DFT results

With r²SCAN, we obtain for the (110) surface of gamma′-Fe3PtN (top layer a half-occupied layer of Fe, then FePtN) a tensile surface stress averaged over directions of 0.6 N/m. With r²SCAN, we obtain for the (100) surface of Ru2NbIn (Fm-3m) (top layer a half-occupied layer of Ru, then NbIn) a tensile surface stress averaged over directions of 1.9 N/m. With r²SCAN, we obtain for the (102) surface of WO3 (P21/c) (top layer O, then O and W) a tensile surface stress averaged over directions of -0.8 N/m. Calculations on the (100) surface of cementite-type Co3C (top layer Co, then C) with r²SCAN yield a tensile surface stress averaged over directions of 3.4 N/m. With r²SCAN, we obtain for the (010) surface of CrB (Cmcm) (top layer Cr, then B) a tensile surface stress averaged over directions of -0.3 N/m. Calculations on the (31-2) surface of SrCa4Se5 (C2/m) (ending in SrCa4Se5 over SrCa4Se5) with r2SCAN+rVV10 yield a tensile surface stress averaged over directions of 0.9 N/m. With r²SCAN, we obtain for the (001) surface of YNiSi2 (Cmcm) (ending in YNiSi2 over YNiSi2) a tensile surface stress averaged over directions of 2.5 N/m. Calculations on the (011) surface of FeGaAl (Pmmm) (ending in half a plane of Fe over GaAl) with r²SCAN yield a tensile surface stress averaged over directions of -0.7 N/m. With r²SCAN, we obtain for the (100) surface of Gd5Ir2 (C2/c) (top layer Gd, then Ir) a tensile surface stress averaged over directions of 0.9 N/m. Calculations on the (001) surface of Sc3FeC4 (Immm) (ending in Sc over 2 C) with r²SCAN yield a tensile surface stress averaged over directions of 2.3 N/m. With r²SCAN, we obtain for the (100) surface of Ta3Nb5 (P4/mmm) (ending in half a plane of Ta2Nb2 over TaNb3) a tensile surface stress averaged over directions of 1.6 N/m. Calculations on the (11-20) surface of CoSc7Cl12 (R-3) (top layer Cl, then Cl) with r²SCAN yield a tensile surface stress averaged over directions of 0.0 N/m.